First-principles data

1. amorphous InGaZnO4, Ga atom (bonded to 4 O; 3.60 Å from the defect) at an O vacancy holding one H (charge +1; as H on metal; the missing O was bonded to 2 In and 1 Zn; nearest metals In at 2.0 Å, In at 2.2 Å, Zn at 2.6 Å, Ga at 3.4 Å and Ga at 3.6 Å): LAK on r2SCAN geometries (remark: such values missed their lab check; a learned potential made the glass; includes a lasting rearrangement of the glass; the sign means little, as η is near 1) quadrupole interaction constant C_Q of the ⁷¹Ga nucleus -15.0 MHz